Simulation summary

## one extra H2O molecule (intact or dissociated into two OH groups) in low-density a-InGaZnO₄ (4.75 g/cm³)
HSE06 (relaxed in HSE06) results
remark: a learned potential made the glass; not checked against measurements, and a related check on crystals missed
standard deviation over sites beside voids of the energy as two hydroxyls less that as the whole molecule: 0.28 eV

## one added water molecule (whole or as two hydroxyls) in amorphous In-Zn oxide (In:Zn = 1:5)
HISS results
remark: a learned potential made the glass; not checked against measurements, and a related check on crystals missed
standard deviation over sites beside voids of the energy as two hydroxyls less that as the whole molecule: 0.15 eV